Calculated properties

formula; symmetry; case; theory; remark; result
CoGeSiZr; R3m, no. 160; As dopant on a Si site (As_Si), 25% As; LDA; -; density of states within about 0.4 eV of the Fermi energy 0.540 states/eV per atom
BiIn₃Te₄; I4/mmm, no. 139; neutral Bi vacancy (V_Bi), 32-atom cell; vdW-DF2; -; density of states within about 0.4 eV of the Fermi energy 0.486 states/eV per atom
AuPd₂Zn; P4/mmm, no. 123; -; r2SCAN+SOC; -; density of states within about 0.4 eV of the Fermi energy 0.258 states/eV per atom
Ta2Si; I4/mcm; Au substituting for Si, 1 in 8; vdW-DF3-opt2; -; density of states within about 0.4 eV of the Fermi energy 0.608 states/eV per atom
Ag₄Au₅In₆; Cm, no. 8; Ge dopant on an In site (Ge_In) (site 1 of 6), 1 in 18; v2-sregTM; -; density of states within about 0.4 eV of the Fermi energy 0.351 states/eV per atom
NbWCo4; P-3m1; neutral H interstitial, 36-atom cell; r2SCAN; -; density of states within about 0.4 eV of the Fermi energy 1.350 states/eV per atom
Hf₄N₄NbTa₃; I4mm, no. 107; -; HSE06; -; "density of states within about 0.4 eV of the Fermi energy 0.338 states/eV per atom; mixing energy relative to HfNbN and HfTaN in the P4/nmm structure -0.284 meV per atom"
BaNb₇O₉; P4/mmm, no. 123; C dopant on an O site (C_O) (site 3 of 4), 11.1% C; HISS; -; density of states within about 0.4 eV of the Fermi energy 0.200 states/eV per atom
La₄Mg₃Y; P4/mmm, no. 123; -; r2SCAN; -; density of states within about 0.4 eV of the Fermi energy 1.151 states/eV per atom
Ni₂Si₂Zr; I4/mmm, no. 139; Pd dopant on a Zr site (Pd_Zr), 1 in 5; r2SCAN; -; density of states within about 0.4 eV of the Fermi energy 0.550 states/eV per atom
AgLa₂Ni; P2₁/m, no. 11; -; r2SCAN; -; density of states within about 0.4 eV of the Fermi energy 0.831 states/eV per atom
Os₂Si₂U; Fmmm, no. 69; Sb dopant on a Si site (Sb_Si), 1 in 16; rVV10; -; "density of states within about 0.4 eV of the Fermi energy 0.897 states/eV per atom; total magnetic moment per cell 0.025 Bohr magnetons; largest local spin magnetic moment μ_spin 1.726 Bohr magnetons"
NbSe₈Ta₂W; Pmm2, no. 25; -; HSEsol; -; density of states within about 0.4 eV of the Fermi energy 0.412 states/eV per atom
C₅FTi₆; C2/m, no. 12; N dopant on a C site (N_C) (site 2 of 3), 1 in 20; LDA; -; density of states within about 0.4 eV of the Fermi energy 0.333 states/eV per atom
cubic Laves phase PuRh₂; -; -; TM; doubtful: the cells may be in different spin or electronic states, so their differences needn't come from the stated change; "density of states within about 0.4 eV of the Fermi energy 2.129 states/eV per atom; DOS spin polarization near EF 77.01 %; largest local spin magnetic moment μ_spin 5.055 Bohr magnetons"
CaO₆PtRa₂; Fm3̄m, no. 225; -; mBEEF; -; density of states within about 0.4 eV of the Fermi energy 0.665 states/eV per atom
In₂PtY₆; P6̄2m, no. 189; -; r2SCAN; -; density of states within about 0.4 eV of the Fermi energy 1.238 states/eV per atom
PPd₅Zn; P4/mmm, no. 123; neutral interstitial Pd (Pdᵢ), 28-atom cell; OFR2; -; density of states within about 0.4 eV of the Fermi energy 0.419 states/eV per atom
ZrMo3S7Te; P3m1; -; rev-vdW-DF2; -; density of states within about 0.4 eV of the Fermi energy 0.187 states/eV per atom
CaGa₅Pt; P4/mmm, no. 123; Al dopant on a Ga site (Al_Ga) (12-fold site), 1 in 20; PBEsol; -; density of states within about 0.4 eV of the Fermi energy 0.298 states/eV per atom
Sr19LaPd8In4; Cm; -; HSE06; -; density of states within about 0.4 eV of the Fermi energy 0.451 states/eV per atom
B1 CZr; -; Pb dopant on a Zr site (Pb_Zr), 1 in 16; PBEsol; -; density of states within about 0.4 eV of the Fermi energy 0.224 states/eV per atom
AsAu₂Ba₂Sn; P6̄m2, no. 187; -; PBEsol; doubtful; density of states within about 0.4 eV of the Fermi energy 0.461 states/eV per atom
Cr₅CuSe₈; I4̄m2, no. 119; Zn dopant on a Cr site (Zn_Cr) (4-fold site), 1 in 10; r2SCAN; -; "density of states within about 0.4 eV of the Fermi energy 0.273 states/eV per atom; DOS spin polarization near EF 69.79 %; total magnetic moment per cell 26.03 Bohr magnetons; largest local spin magnetic moment μ_spin 3.333 Bohr magnetons"
CrB-type BNb; -; -; SCAN+rVV10; -; density of states within about 0.4 eV of the Fermi energy 0.230 states/eV per atom
AuBaMg₂Si; I4mm, no. 107; Zn dopant on an Au site (Zn_Au), 1 in 5; PBEsol; -; density of states within about 0.4 eV of the Fermi energy 0.424 states/eV per atom
HfSe₆TaZr; P3m1, no. 156; Bi dopant on a Ta site (Bi_Ta), 1 in 4; r2SCAN+D3(BJ); -; density of states within about 0.4 eV of the Fermi energy 0.204 states/eV per atom
PdSi₂Ti₂; C2/m, no. 12; neutral Pd on the Ti site (Pd_Ti) (site 1 of 2), 30-atom cell; HSE06; -; density of states within about 0.4 eV of the Fermi energy 0.397 states/eV per atom
HfNbS₁₀Zr₃; P3m1, no. 156; Se dopant on a S site (Se_S) (site 7 of 10), 1 in 30; rev-vdW-DF2; -; density of states within about 0.4 eV of the Fermi energy 0.222 states/eV per atom
Mo₂Ru₅W; Fmm2, no. 42; -; HISS; -; density of states within about 0.4 eV of the Fermi energy 0.505 states/eV per atom
GeSi7C7Sn; R3m; As substituting for C (site 4 of 7), 14.3% As; HSE06; -; density of states within about 0.4 eV of the Fermi energy 0.140 states/eV per atom
Ta2WN3; P3; neutral Ta vacancy (6-fold site), 36-atom cell; HSE03; -; density of states within about 0.4 eV of the Fermi energy 0.167 states/eV per atom